We ran HSE06-D3(BJ)//r2SCAN+rVV10 on the reaction PH3(g) + Cl* → PH2* + HCl(g) (exchange with a surface group; the molecule's H atom bonds to the surface group's Cl atom, and the rest of the molecule stays on the surface) at a surface Al atom on otherwise bare AlSb(110) (Sb-H at a neighbouring site, 1.61 nm² periodic surface cell) (remark: not checked against measurements; no saddle was found) and found that its activation barrier (from the adsorbed state) is 2.34 eV.

We ran r2SCAN+rVV10 on the reaction O-H* + Ga(NMe2)3 → O-Ga(NMe2)2* + HNMe2 (first ligand exchange) on hydroxylated HfO₂ (monoclinic) (-111), 2.3 terminal + 2.3 bridging OH/nm^2 (1.31 nm² supercell) (remark: this method missed its lab check on barriers; the reference surface relaxed to a lower form; the surface rearranged as it relaxed) and found that its activation barrier (from the adsorbed state) is 0.51 eV, its transition-state energy (relative to the separated reactants) is -2.70 eV, its reverse barrier (from the adsorbed products) is 1.04 eV and its overall barrier (largest rise from any state to a later one, desorption included) is 0.83 eV.

We ran HSE06-D3(BJ)//r2SCAN+rVV10 with a ωB97M-V cluster correction on the reaction Si3H8(g) → Si2H5* + SiH3* (dissociative adsorption; Si2H5 goes to the Ge atom and SiH3 to the Sn atom) at the two atoms of one dimer (bare Ge and bare Sn) on Ge(001)-(2×1):H surface, apart from the reacting sites (2.56 nm² supercell) (remark: r2SCAN+rVV10 missed its lab check on barriers; one fragment hasn't reached its own site) and found that its activation barrier (from the adsorbed state) is 0.34 eV, its transition-state energy (relative to the separated reactants) is -0.38 eV and its overall barrier (largest rise from any state to a later one) is 0.34 eV.

We ran r2SCAN+rVV10 on the etch step ClF3(g) → Cl (on 1 P) + F (on 1 Ga and 1 P) + 2 F (each on 1 Ga), with the surface's Ga-P parted (ClF3 breaking its Cl-F bond) on clean GaP(110) surface (1.25 nm² supercell) (remark: not checked against measurements; no saddle was found) and found that its activation barrier (from the start of the path) is 0.00 eV.

When the etch step (*O)SiF(CH3)2 + HF(g) + NH3(g) → *OH + NH3(g) + SiF2(CH3)2(g) (HF breaking the last Si-O back bond, with NH3 as the proton's relay) on α-cristobalite SiO2(101) with 4.9 single silanols per nm² (1.63 nm² cell) is calculated with HSE06-D3(BJ)//r2SCAN+rVV10 with a ωB97M-V cluster correction (remark: r2SCAN+rVV10 missed its lab check on barriers; a barrierless path may exist; a higher saddle may lie on the way; a proton is already shared or passed in the adsorbed state), the activation barrier (from the adsorbed state) is 1.01 eV and the overall barrier (largest rise from any state to a later one, desorption included) is 1.76 eV.

When the reaction SH* → S* + H* (decomposition of an adsorbed fragment; the group's H moves to a surface Ge atom that is bonded to its site, and its S atom bonds to a surface Ge atom that is two bonds from its site) at neighbouring atoms of two dimers in one row (Ge-SH and Ge-H) on otherwise clean Ge(001)-(2×1) surface (2.56 nm² supercell) is calculated with HSE06-D3(BJ)//r2SCAN+rVV10 (remark: r2SCAN+rVV10 missed its lab check on barriers; a state with two lone dangling bonds may have a lower, spin-polarized form), the activation barrier is 1.33 eV and the reverse barrier is 0.88 eV.

When the reaction GeH4(g) → GeH3* + H* (dissociative adsorption) at the two atoms of one dimer (bare As and bare As) on bare GaAs(001)-c(4×4) (β structure) (mid-block dimer, 1.28 nm² periodic cell) is calculated with RPBE//r2SCAN+rVV10 (remark: r2SCAN+rVV10 missed its lab check on barriers), the activation barrier (from the adsorbed state) is 1.61 eV, the transition-state energy (relative to the separated reactants) is 1.79 eV and the overall barrier (largest rise from any state to a later one) is 1.79 eV.

We ran ωB97M-V//r2SCAN+rVV10 on the reaction InCH3(g) + H* → InH(CH3)* (insertion in a surface bond) at a surface N atom on H-covered GaN(000-1) (H on three top atoms in four, 1.05 nm² cell) (remark: not checked against measurements) and found that its activation barrier (from the adsorbed state) is 1.78 eV, its transition-state energy (relative to the separated reactants) is 0.55 eV and its reverse barrier is 1.47 eV.

We ran RPBE//r2SCAN+rVV10 on the etch step *GaBr + HBr(g) → *GaBr-Br + H (on 1 Sb), where Br is shared with Ga (HBr splitting its H-Br bond; once the site has reacted with 1 HBr) on pristine GaSb(110) (cell area 1.58 nm²) (remark: not checked against measurements; a barrierless path may exist; a higher saddle may lie on the way; the molecule first splits at other atoms; the saddle covers only a later part of the step) and found that its activation barrier (from the start of the path) is 0.69 eV and its transition-state energy (relative to the separated reactants) is 0.13 eV.

When the etch step *OH + *OH → *O + H2O(g) (H2O forming from OH and a neighbouring OH; once the site has reacted with 2 HF) on clean monoclinic WO₃(001) surface (1.08 nm² supercell) is calculated with rev-vdW-DF2//r2SCAN+rVV10 (remark: not checked against measurements; the initial surface may have a lower form), the activation barrier is 0.82 eV and the reverse barrier (from the adsorbed products) is 1.13 eV.

When the reaction Si-H* + Cu(hfac)2 → Si-Cu(hfac)* + Hhfac (ligand exchange on a hydrogen-ended surface) on Si(100)-(2×1)-H with singly H-terminated dimer atoms (1.18 nm² supercell) is calculated with RPBE//r2SCAN+rVV10 (remark: not checked against measurements; crowded by its periodic images), the activation barrier (from the adsorbed state) is 1.20 eV, the transition-state energy (relative to the separated reactants) is 1.81 eV and the reverse barrier (from the adsorbed products) is 0.87 eV.

When the reaction Cl* + H* → HCl(g) (recombinative desorption) at an adatom and the nearest rest atom (N-H and In-Cl) on otherwise H-covered InN(0001)-2×2 with N adatoms (1.30 nm² cell) is calculated with r2SCAN+rVV10 (remark: this method missed its lab check on barriers; a structure isn't fully relaxed; no saddle was found), the activation barrier is 4.31 eV.

When the etch step (*N)3SiF + CF4(g) → (*N)2SiF2 + *N(CF3) (CF4 breaking the Si-N back bond) on amorphous Si3N4 with 4.3 F and 4.3 NH per nm² (at the Si that starts bonded to F at 1.58, N at 1.73, N at 1.77 and N at 1.80 Å, whose 1.73 Å bond breaks, 1.16 nm² cell) is calculated with RPBE//r2SCAN+rVV10 (remark: r2SCAN+rVV10 missed its lab check on barriers; a lower path may exist; a structure isn't fully relaxed; its edge-sharing tetrahedra may be unusually reactive; one patch of a glass that a learned potential made; one site of one small amorphous model; the surface is metastable, as it has a lower form), the activation barrier (from the adsorbed state) is 3.90 eV, the transition-state energy (relative to the separated reactants) is 4.03 eV, the reverse barrier is 2.33 eV and the overall barrier (largest rise from any state to a later one) is 4.03 eV.

We ran ωB97M-V//r2SCAN+rVV10 on the ligand transfer O* + COF2 → O-COF* + F*, which hands F to a top Zr atom (originally bonded to 6 O) on clean monoclinic ZrO₂(-111) surface (1.33 nm² supercell) (remark: not checked against measurements; a higher saddle may lie on the way; a lower path may exist; the ligand ends on another atom; the saddle covers only a later part of the step) and found that its activation barrier (from the adsorbed state) is 0.18 eV and its transition-state energy (relative to the separated reactants) is -1.67 eV.

We ran r2SCAN+rVV10 on the reaction O-H* + SiHMe(OEt)2 → O-SiHMe(OEt)* + EtOH (first ligand exchange) on (0001) surface of α-Al₂O₃, hydroxylated with 15.3 bridging OH per nm² (cell area 1.37 nm²) (remark: this method missed its lab check on barriers; a higher saddle may lie on the way) and found that its activation barrier (from the adsorbed state) is 1.04 eV, its transition-state energy (relative to the separated reactants) is 0.09 eV, its reverse barrier (from the adsorbed products) is 1.15 eV and its overall barrier (largest rise from any state to a later one, desorption included) is 1.04 eV.

When the reaction S (adatom) + Si (top layer) → S (top layer) + Si (adatom) (an adatom's exchange into the top layer) on clean Si₀.₅Ge₀.₅(001)-(2×1) at the in-plane lattice constant of Si (−2.0% strain) (2.36 nm² supercell) is calculated with rev-vdW-DF2//r2SCAN+rVV10 (remark: not checked against measurements; its electronic state is in doubt; one random arrangement of the alloy), the activation barrier is 1.43 eV and the reverse barrier is 1.11 eV.

When the reaction O-H* + AlMe3 → O-AlMe2* + CH4 (first ligand exchange) on hydroxylated wurtzite ZnO(10-10), with 3.0 terminal OH, 3.0 bridging OH and 3.0 H2O per nm² (1.34 nm² cell) is calculated with ωB97M-V//r2SCAN+rVV10 (remark: r2SCAN+rVV10 missed its lab check on barriers), the activation barrier (from the adsorbed state) is 0.68 eV, the transition-state energy (relative to the separated reactants) is -0.90 eV and the reverse barrier (from the adsorbed products) is 2.44 eV.

We ran HSE06-D3(BJ)//r2SCAN+rVV10 on the etch step (*C)2(*CF)CF + HF(g) → (*C)2CF2 + *CHF (HF breaking the C-C dimer bond) on diamond(100)-(2×1), with one F on each dimer atom (cell area 1.01 nm²) (remark: r2SCAN+rVV10 missed its lab check on barriers) and found that its activation barrier (from the adsorbed state) is 6.60 eV, its transition-state energy (relative to the separated reactants) is 6.53 eV, its reverse barrier is 0.80 eV and its overall barrier (largest rise from any state to a later one) is 6.60 eV.

When the reaction Ta-N + H2 → Ta-H + H-N of one molecule with one Ta-N bond in glassy Ta₃N₅ (representative scissile bond of 2.18 Å, attacked Ta center 6-fold coordinated by N, departing N 3-fold by Ta, angled 92° and 95° from that bond) is calculated with r2SCAN on r2SCAN+rVV10 geometries (remark: barely checked against measurements; a learned potential made the glass; probably about 0.2 eV too low, to judge by coupled cluster on molecules; the search is unsure in glasses with a metal; includes the molecule's move from another atom, where it may react more easily; the attacked bond doesn't fully break), the activation barrier (from the molecule's lowest state beside the bond) is 0.61 eV.

When the reaction SiH3* → SiH2* + H* (decomposition of an adsorbed fragment; the group's H moves to a surface Si atom that is three or more bonds from its site) at the two atoms of one dimer (Si-SiH3 and Si-H) on otherwise clean Si(001)-2×1, with one C atom in the nearest like top site that isn't bonded to the site (2.36 nm² cell) is calculated with RPBE//r2SCAN+rVV10 (remark: r2SCAN+rVV10 missed its lab check on barriers; a bare dimer is flat rather than buckled in some state; a lower path may exist; a spin crossing wasn't calculated; a structure isn't fully relaxed; its electronic state is in doubt), the activation barrier is 1.15 eV and the reverse barrier is 0.40 eV.

We ran r2SCAN+rVV10 on the reaction Al-O + CH3OH → Al-OCH3 + H-O of one molecule with one Al-O bond in glassy LaAlO₃ (for one 1.72 Å Al–O bond chosen for a low-energy transition state, attacked Al bonded to 4 O, leaving O bonded to 1 Al and 2 La at 103° and 143° to that bond) (remark: barely checked against measurements; a learned potential made the glass; other bonds change too; probably about 0.2 eV too low, to judge by coupled cluster on molecules; the search is unsure in glasses with a metal; includes the molecule's move from another atom, where it may react more easily; the attacked bond doesn't fully break; a higher saddle may lie on the way) and found that its activation barrier (from the molecule's lowest state beside the bond) is 0.54 eV.

We ran RPBE//r2SCAN+rVV10 on the ligand transfer F* + Sn(acac)2 → acac* + SnF(acac), which hands acac to the added Zn atom (originally bonded to 5 F) on ZnF₂(110) with an extra ZnF₂ formula unit (1.65 nm² supercell) (remark: r2SCAN+rVV10 missed its lab check on barriers; a higher saddle may lie on the way; a lower path may exist; the saddle covers only a later part of the step) and found that its activation barrier (from an intermediate) is 0.35 eV and its transition-state energy (relative to the separated reactants) is 0.03 eV.

When the reaction Si2H6(g) → SiH3* + SiH3* (dissociative adsorption; SiH3 goes to the Al atom and SiH3 to the As atom) at two bonded surface atoms (bare Al and bare As) on clean AlAs(110) (1.36 nm² cell) is calculated with rev-vdW-DF2//r2SCAN+rVV10 (remark: r2SCAN+rVV10 missed its lab check on barriers), the activation barrier (from the adsorbed state) is 1.29 eV, the transition-state energy (relative to the separated reactants) is 0.57 eV, the reverse barrier is 1.50 eV and the overall barrier (largest rise from any state to a later one) is 1.29 eV.

When the reaction Ga-O + NH3 → Ga-NH2 + H-O of one molecule with one Ga-O bond in glassy InGaZnO₄ (for the bond with the lowest-lying transition state identified) is calculated with PBE0-D3(BJ) on r2SCAN+rVV10 geometries (remark: barely checked against measurements; a learned potential made the glass; probably about 0.2 eV too low, to judge by coupled cluster on molecules; the search is unsure in glasses with a metal; includes the molecule's move from another atom, where it may react more easily), the activation barrier (from the molecule's lowest state beside the bond) is 1.10 eV.

We ran rev-vdW-DF2//r2SCAN+rVV10 on the reaction Br* + H* → HBr(g) (recombinative desorption) at two neighbouring rebonded atoms at a step's foot (Si-Br and Ge-H) on otherwise H-covered Si(001)-2×1 with rebonded SB steps (4.73 nm² cell) (remark: r2SCAN+rVV10 missed its lab check on barriers; a lower path may exist; no saddle was found) and found that its activation barrier is 2.79 eV.

We ran r2SCAN+rVV10 on the ligand transfer F* + Ga(CH3)3 → CH3* + GaF(CH3)2, which hands CH3 to a top Al atom (originally bonded to 4 F and 2 O) on AlOF in the amorphous phase (1.39 nm² supercell) (remark: this method missed its lab check on barriers; a higher saddle may lie on the way; a lower path may exist; one site of one small amorphous model; the barrier may be largely the molecule's release from another site; the starting site has a lower form) and found that its activation barrier (from the adsorbed state) is 0.89 eV, its transition-state energy (relative to the separated reactants) is -0.09 eV and its reverse barrier (from the adsorbed products) is 0.15 eV.

We ran HSE06-D3(BJ)//r2SCAN+rVV10 on the etch step *TiF + HF(g) → *TiF-F + H (on 1 O) (HF splitting its H-F bond) on fluorinated anatase TiO₂(001) with 4.7 terminal F per nm² (1.28 nm² supercell) (remark: not checked against measurements; a higher saddle may lie on the way; the saddle covers only a later part of the step) and found that its activation barrier (from the adsorbed state) is 0.29 eV, its transition-state energy (relative to the separated reactants) is -0.06 eV and its overall barrier (largest rise from any state to a later one) is 0.29 eV.

We ran ωB97M-V//r2SCAN+rVV10 on the ligand transfer F* + GaCl3 → Cl* + GaFCl2, which hands Cl to a top Li atom (originally bonded to 5 F) on (100) facet of LiF (1.18 nm² supercell) (remark: r2SCAN+rVV10 missed its lab check on barriers; no saddle was found; the product has a lower form) and found that its activation barrier (from the adsorbed state) is 3.56 eV.

We ran r2SCAN+rVV10 on the reaction O-SnCl3* + H2O → O-SnCl2(OH)* + HCl (co-reactant's ligand exchange; following O-H* + SnCl4 → O-SnCl3* + HCl; the grafted Sn is bonded to one O and one OH of the surface) on hydroxylated (111) surface of bixbyite-type In₂O₃, bearing 3.4 bridging OH groups per square nanometre (1.78 nm² supercell) (remark: this method missed its lab check on barriers; no saddle was found; the barrier may be largely the molecule's release from another site) and found that its activation barrier (from the adsorbed state) is 1.65 eV.

When the etch step ClF3(g) → ClF2 (on 1 As and 1 In) + F (on 1 In) (ClF3 breaking its Cl-F bond) on pristine InAs(110) (cell area 1.57 nm²) is calculated with r2SCAN+rVV10 (remark: not checked against measurements; no saddle was found), the activation barrier (from the start of the path) is 0.00 eV.

We ran rev-vdW-DF2//r2SCAN+rVV10 on the etch step *ZnBr + HBr(g) → *ZnBr-Br + H (on 1 S), where Br is shared with Zn (HBr splitting its H-Br bond; once the site has reacted with 1 HBr) on clean ZnS(110) in the B3 (zinc-blende) structure (1.22 nm² supercell) (remark: not checked against measurements; a higher saddle may lie on the way; the saddle covers only a later part of the step) and found that its activation barrier (from the start of the path) is 0.44 eV and its transition-state energy (relative to the separated reactants) is -0.41 eV.

We ran ωB97M-V//r2SCAN+rVV10 on the ligand transfer F* + TiCl4 → Cl* + TiFCl3, which hands Cl to a top Zr atom (originally bonded to 6 F; already with 1 Cl in place of as many F) on (100)-oriented β-ZrF₄ surface (1.54 nm² supercell) (remark: r2SCAN+rVV10 missed its lab check on barriers; a higher saddle may lie on the way; a lower path may exist) and found that its activation barrier (from the adsorbed state) is 0.89 eV, its transition-state energy (relative to the separated reactants) is 0.10 eV, its reverse barrier (from the adsorbed products) is 0.45 eV and its overall barrier (largest rise from any state to a later one, desorption included) is 1.06 eV.